{"compound": "ordered InP₀.₂₅As₀.₃₇₅Sb₀.₃₇₅", "space_group": "P3m1, No. 156", "method": "MACE-MPA-0 (machine-learned potential)", "shear modulus (VRH average) [GPa]": 19.62, "Young's modulus E in the Hill approximation [GPa]": 51.82, "C11 [GPa]": 73.88, "C12 [GPa]": 38.99, "C13 [GPa]": 29.33, "C33 [GPa]": 90.53}